Calculated properties

Crystal, Space group, Method, Volume-normalized absorption cross section of a small nanosphere in water (400–700 nm) [μm²/μm³], Volume-normalized absorption cross section of a small nanosphere in water (700–1350 nm) [μm²/μm³]
Ta3Rh4Cu, Pmma, r²SCAN, 11, 4.0
tetragonal AgNi2Sc2, No. 127, r²SCAN, 18, 5.4
orthorhombic Ni4Ge3Te, No. 25, r²SCAN, 18, 5.2
hexagonal NiSrSb, No. 187, r2SCAN+rVV10, 29, 7.6